Computed values

[RPBE at r²SCAN's lattice] 3C-GaP, complex of zinc incorporated on the gallium sublattice and a hydrogen interstitial, defect charge 0, point group C3v: bond length H-P (at the defect, 64-site cell, one k-point) = 1.415 Å